Formula & Symmetry & Functional & Remark & Result \\
\hline
C8H12F6N3P & P-1 & HSE06 & - & calculated minimum direct energy gap 6.12 eV; calculated band-gap energy (incl. SOC) 6.10 eV \\
HfPdKF7 & Pnna & HSE06 & - & calculated minimum direct energy gap 4.09 eV \\
La2ScSbO7 & Imma & HSE06 & - & calculated minimum direct energy gap 4.64 eV; calculated band-gap energy (incl. SOC) 4.50 eV; calculated SOC-corrected minimum direct gap 4.63 eV \\
TiY2SrN4 & Cmcm & r²SCAN & - & calculated minimum direct energy gap 2.05 eV \\
Li2(NH3BH3)(BH4)2 & Pnma & HSE06 & - & calculated minimum direct energy gap 7.83 eV; calculated band-gap energy (incl. SOC) 7.83 eV \\
C9H10AgNO2 & P21 & HSE06 & - & calculated minimum direct energy gap 4.86 eV; calculated band-gap energy (incl. SOC) 4.78 eV \\
RuAlBiO6 & P42nm & HSE06 & - & calculated minimum direct energy gap 1.44 eV \\
K2LiS3C3N3 & Pna21 & HSE06 & - & calculated minimum direct energy gap 5.71 eV; calculated band-gap energy (incl. SOC) 5.66 eV \\
LaTl2CsCl6 & R3 & HSE06 & - & calculated minimum direct energy gap 5.35 eV; calculated band-gap energy (incl. SOC) 4.77 eV; calculated SOC-corrected minimum direct gap 4.95 eV \\
NiCuNa2F6 & P21/c & HSE06 & - & calculated minimum direct energy gap 4.35 eV \\
K2WCl4F2 & C2/m & HSE06 & - & calculated minimum direct energy gap 1.83 eV \\
SmCrO3 & Pnma & HSE06 & 4f levels left out & calculated minimum direct energy gap 4.49 eV \\
ZnAg2Rb3F9 & P-3m1 & HSE06 & - & calculated minimum direct energy gap 0.50 eV \\
Na2CuAsO7C & P21/m & HSE06 & - & calculated minimum direct energy gap 2.45 eV \\
PtGeSeS2 & C2/m & r2SCAN+rVV10 & - & calculated minimum direct energy gap 1.14 eV; calculated band-gap energy (incl. SOC) 1.08 eV \\
TiAsO4 & Cm & HSE06 & - & calculated minimum direct energy gap 4.18 eV; calculated band-gap energy (incl. SOC) 4.12 eV \\
Na5CmO5 & C2/m & HSE06 & - & calculated minimum direct energy gap 0.60 eV \\
Ag3SiP7 & P21/m & HSE06 & - & calculated minimum direct energy gap 1.02 eV; calculated band-gap energy (incl. SOC) 0.96 eV \\
Ag8BaS5 & P21/m & r²SCAN & - & calculated minimum direct energy gap 1.23 eV \\
LiInSiF6 & P312 & HSE06 & - & calculated minimum direct energy gap 5.07 eV; calculated band-gap energy (incl. SOC) 4.84 eV \\
MnSiB2O6 & R-3 & HSE06 & - & calculated minimum direct energy gap 6.31 eV \\
AlBiSe3 & Ama2 & HSE06 & - & calculated minimum direct energy gap 2.48 eV; calculated band-gap energy (incl. SOC) 1.58 eV; calculated SOC-corrected minimum direct gap 1.85 eV \\
TiSc2Na2Se6 & C2/m & HSE06 & - & calculated minimum direct energy gap 1.65 eV; calculated band-gap energy (incl. SOC) 1.18 eV; calculated SOC-corrected minimum direct gap 1.49 eV \\
AgYSe2 & Cm & HSE06 & - & calculated minimum direct energy gap 2.38 eV; calculated band-gap energy (incl. SOC) 1.49 eV \\